NiSe (nickel selenide) (P4₂/mmc), uniaxially strained by -1.5% along [001] by DFT-r2SCAN (remark: doubtful: the average over energy may be far from the value at the Fermi level itself, and can even change the other way) => mean density of states in a window of roughly ±0.2 eV centred on EF 0.346 states/eV per atom
SnCuO₂ (tin copper oxide), two-dimensional crystal by PBE+D3 (remark: doubtful) => mean density of states in a window of roughly ±0.2 eV centred on EF 0.255 states/eV per atom